First-principles data

Formula  Symmetry  Theory  Result
Ni4YB  P6/mmm  DFT (PBE)  a-axis lattice constant 4.970 Å; unit cell dimension c 6.944 Å
delafossite CrAgO2  -  DFT (PBEsol)  lowest optical-branch frequency at the BZ center (negative for an imaginary mode) 93.08 1/cm